A vanadium atom occupying a tungsten lattice site in O5Pb2W (C2/m, No. 12) (1 out of 4) was studied in DFT (r2SCAN), where its a-axis lattice constant equals 13.91 Å, its lattice parameter b equals 5.756 Å, its c-axis length equals 7.268 Å, its average distance from the dopant site to its 4 nearest neighbors equals 1.721 Å and its lattice volume change on a per-atom basis equals -4.710 %.

Cu3Au-type Au3Pd was studied in DFT-PBEsol, where its a-axis lattice constant equals 4.028 Å, its ρ_calc equals 17.72 g/cm3, its mean nearest-neighbour (NN) spacing equals 2.848 Å and its separation of the closest pair of atoms equals 2.848 Å.

Within DFT-PBEsol, Cd substituting for Ga in ScIn2GaN4 (P3m1) (1 in 4) is found to have an a-axis lattice constant of 3.475 Å, a c-axis length of 11.02 Å, an average distance from the dopant site to its 4 nearest neighbors of 2.243 Å and a lattice volume change on a per-atom basis of 1.817 %.

Cu2In2SSe3 (C2, No. 5) was studied in DFT (LDA), where its a-axis lattice constant equals 12.67 Å, its lattice parameter b equals 5.634 Å, its c-axis length equals 5.645 Å and its ∠(a, c) of the conventional cell equals 116.4 deg.

Within DFT-PBE, AlGaSe3 (R32, No. 155) is found to have an a-axis lattice constant of 6.528 Å, a c-axis length of 17.65 Å, a ρ_calc of 5.104 g/cm3, a mean nearest-neighbour (NN) spacing of 2.560 Å and a mean bond length at the Ga site for 6-fold coordination of 2.635 Å.

Sc3AlN4 (C2/m) was studied in DFT-PBEsol, where its a-axis lattice constant equals 10.24 Å, its lattice parameter b equals 3.093 Å and its c-axis length equals 5.374 Å.

Within DFT-PBEsol, a phosphorus atom occupying a nitrogen lattice site (next to 4 Nb and 2 Ta) in N2NbTa (Pmm2, No. 25) (1 out of 16) is found to have an a-axis lattice constant of 2.891 Å, a lattice parameter b of 2.962 Å, a c-axis length of 5.122 Å, an average distance from the dopant site to its 6 nearest neighbors of 2.339 Å and a lattice volume change on a per-atom basis of 2.937 %.

A platinum atom occupying a manganese lattice site in MnO4V (Cmmm, No. 65) (1 out of 4) was studied in DFT (LDA), where its a-axis lattice constant equals 6.273 Å, its lattice parameter b equals 6.315 Å, its c-axis length equals 2.817 Å, its average distance from the dopant site to its 6 nearest neighbors equals 1.971 Å and its lattice volume change on a per-atom basis equals 2.632 %.

Within DFT-PBEsol, VTiO4 (Cmmm) is found to have an a-axis lattice constant of 6.440 Å, a lattice parameter b of 6.501 Å, a c-axis length of 2.875 Å, a ρ_calc of 4.492 g/cm3, a mean nearest-neighbour (NN) spacing of 1.919 Å and a separation of the closest pair of atoms of 1.909 Å.

Pd2SeTe (P-6m2, No. 187) was studied in DFT-PBE, where its a-axis lattice constant equals 4.071 Å, its c-axis length equals 5.741 Å, its ρ_calc equals 8.451 g/cm3, its mean nearest-neighbour (NN) spacing equals 2.746 Å and its separation of the closest pair of atoms equals 2.738 Å.

Within DFT-PBEsol, CuFPSn (P4/mmm, No. 123) is found to have an a-axis lattice constant of 3.888 Å and a c-axis length of 4.477 Å.

A phosphorus atom occupying a tellurium lattice site in MoSeTe (P-3m1, No. 164) ((0001) biaxial strain ε∥ = +1.2% (ordered-cell indexing), 1 of 8 sublattice sites) was studied in rev-vdW-DF2, where its a-axis lattice constant equals 3.459 Å, its c-axis length equals 13.19 Å, its average distance from the dopant site to its 3 nearest neighbors equals 2.429 Å and its lattice volume change on a per-atom basis equals -2.133 %.

Within DFT-PBE, a lead atom occupying an arsenic lattice site (site 2 of 2) in TiP-type zirconium monoarsenide (1 out of 16) is found to have an a-axis lattice constant of 3.855 Å, a c-axis length of 13.01 Å, an average distance from the dopant site to its 6 nearest neighbors of 2.949 Å and a lattice volume change on a per-atom basis of 1.534 %.

Bi2InSbTe6 (Cm, No. 8) was studied in PBE+D3(BJ), where its a-axis lattice constant equals 7.494 Å, its lattice parameter b equals 4.326 Å and its c-axis length equals 19.99 Å.

In experiments on CaCrO4 (I41/amd), a = 7.25, c = 6.34 Å (ZrSiO4 type) and the density is 3.12 g/cm³. calcium chromate (I41/amd, No. 141) was studied in DFT-PBE, where its a-axis lattice constant equals 7.334 Å, its c-axis length equals 6.304 Å, its ρ_calc equals 3.057 g/cm3, its mean nearest-neighbour (NN) spacing equals 1.782 Å and its separation of the closest pair of atoms equals 1.654 Å.

AsFe2I (P-6m2, No. 187) was studied in DFT-PBEsol, where its a-axis lattice constant equals 3.758 Å, its c-axis length equals 5.852 Å, its ρ_calc equals 7.272 g/cm3, its mean nearest-neighbour (NN) spacing equals 2.426 Å and its separation of the closest pair of atoms equals 2.219 Å.

TaW2MoN4 (P3m1) was studied in DFT-PBEsol, where its a-axis lattice constant equals 2.968 Å and its c-axis length equals 12.49 Å.

Mo4V (Fmmm, No. 69) was studied in DFT-PBE, where its a-axis lattice constant equals 3.136 Å, its lattice parameter b equals 4.452 Å, its c-axis length equals 21.96 Å, its ρ_calc equals 9.418 g/cm3, its mean nearest-neighbour (NN) spacing equals 2.672 Å and its separation of the closest pair of atoms equals 2.638 Å.

Within rev-vdW-DF2, AgCrP2Se6 (C2, No. 5) is found to have an a-axis lattice constant of 6.331 Å, a lattice parameter b of 10.97 Å, a c-axis length of 6.971 Å, a ρ_calc of 4.980 g/cm3, a mean nearest-neighbour (NN) spacing of 2.327 Å and a ∠(a, c) of the conventional cell of 106.7 deg.

A sheet of GaAlO3 was studied in DFT-PBEsol, where its a-axis lattice constant equals 2.974 Å and its thickness d from the bottommost to the topmost atom equals 4.418 Å.

Within PBE+D3(BJ), NbS3Se5W3 (Pm, No. 6) is found to have an a-axis lattice constant of 5.661 Å, a lattice parameter b of 3.270 Å, a c-axis length of 12.47 Å, a ρ_calc of 8.169 g/cm3, a mean nearest-neighbour (NN) spacing of 2.464 Å and a ∠(a, c) of the conventional cell of 90.55 deg.

Within DFT-PBEsol, a nickel atom occupying a cobalt lattice site in CsCl-type cobalt aluminide (25% Ni-doped) is found to have an a-axis lattice constant of 2.835 Å, an average distance from the dopant site to its 8 nearest neighbors of 2.455 Å and a lattice volume change on a per-atom basis of 1.324 %.

In the lab, PbMoO4 (I41/a) shows a = 5.41, c = 12.08 Å and a density of 6.92 g/cm³ (scheelite). Within DFT-PBEsol, wulfenite (PbMoO4) (I41/a) is found to have an a-axis lattice constant of 5.429 Å, a c-axis length of 11.96 Å, a ρ_calc of 6.917 g/cm3, a mean nearest-neighbour (NN) spacing of 1.915 Å and a mean bond length at the Mo site for 4-fold coordination of 1.780 Å.

In the lab, CuGaSe2 (I-42d) shows a = 5.607, c = 10.99 Å (chalcopyrite) and a density of 5.56 g/cm³ (chalcopyrite). chalcopyrite copper gallium diselenide was studied in DFT-PBEsol, where its a-axis lattice constant equals 5.569 Å, its c-axis length equals 11.07 Å, its ρ_calc equals 5.631 g/cm3, its mean nearest-neighbour (NN) spacing equals 2.394 Å and its separation of the closest pair of atoms equals 2.381 Å.

Within DFT-PBE, ScZnInO4 (Imma) is found to have an a-axis lattice constant of 6.302 Å, a lattice parameter b of 6.331 Å and a c-axis length of 8.953 Å.

An antimony atom occupying a tellurium lattice site in GaIn3Se3Te (P3m1, No. 156) (1 out of 4) was studied in PBE+D3(BJ), where its a-axis lattice constant equals 4.060 Å, its c-axis length equals 16.51 Å, its average distance from the dopant site to its 3 nearest neighbors equals 2.605 Å and its lattice volume change on a per-atom basis equals -0.494 %.

Within DFT (r2SCAN), a nitrogen atom occupying an oxygen lattice site (next to 3 Ta) in Na2O4TaZn (P-6m2, No. 187) (6.25% N-doped) is found to have an a-axis lattice constant of 3.524 Å, a c-axis length of 10.03 Å, an average distance from the dopant site to its 3 nearest neighbors of 1.989 Å and a lattice volume change on a per-atom basis of -1.690 %.

Experimentally, NbN (cubic, Fm-3m) has a density of 8.47 g/cm³ (298 K). Within DFT (r2SCAN), niobium nitride (I41md, No. 109) is found to have an a-axis lattice constant of 2.905 Å, a c-axis length of 10.31 Å, a ρ_calc of 8.166 g/cm3, a mean nearest-neighbour (NN) spacing of 2.219 Å and a separation of the closest pair of atoms of 2.219 Å.

In the lab, LaCoO3 (R-3c) shows a = 5.433, c = 13.074 Å (rhombohedral perovskite) and a density of 7280 kg/m³, or 7.28 g/cm³ (298 K, from lattice constants). Within DFT-PBEsol, LaCoO3 (R-3c) is found to have an a-axis lattice constant of 5.403 Å, a c-axis length of 12.82 Å, a ρ_calc of 7.559 g/cm3, a mean nearest-neighbour (NN) spacing of 2.010 Å and a separation of the closest pair of atoms of 1.917 Å.

Within rev-vdW-DF2, CdPbSSe (P3m1, No. 156) is found to have an a-axis lattice constant of 4.070 Å and a c-axis length of 6.987 Å.

A lead atom occupying an indium lattice site (next to 1 As and 3 Sb) in AsIn3PSb (P3m1, No. 156) (1 out of 12) was studied in DFT-PBEsol, where its a-axis lattice constant equals 4.385 Å, its c-axis length equals 10.74 Å, its average distance from the dopant site to its 4 nearest neighbors equals 2.836 Å and its lattice volume change on a per-atom basis equals 1.629 %.

Within DFT (r2SCAN), CoSi3Th (I4mm, No. 107) is found to have an a-axis lattice constant of 4.159 Å, a c-axis length of 9.438 Å, a ρ_calc of 7.632 g/cm3, a mean nearest-neighbour (NN) spacing of 2.426 Å and a separation of the closest pair of atoms of 2.270 Å.